Simulation summary

When Nb substituting for Rh at the Σ5 (310)[001] symmetric tilt grain boundary in CsCl-type RhAl (substituting on the most open Rh site, one solute atom per 0.84 nm²) is calculated with r2SCAN (remark: not checked against measurements), the segregation energy from substitutional solution in the RhAl bulk (negative when the solute is bound) is -1.79 eV.